Simulation summary

| crystal | space group | theory | shear modulus [GPa] | elastic modulus [GPa] | ν | calculated density [g/cc] | bulk modulus [GPa] | AU | experimental value |
|---|---|---|---|---|---|---|---|---|---|
| TlAgSe | Pnma | DFT (r2SCAN) | 13.1 | 35.7 | 0.37 | 8.74 | 43.9 | 0.68 | density = 8.93 g/cm³ (TiNiSi type, X-ray diffraction) |
| cubic TbHg | Pm-3m | DFT (r2SCAN) | 27.9 | 74.4 | 0.33 | 11.7 | 74.0 | 0.61 | - |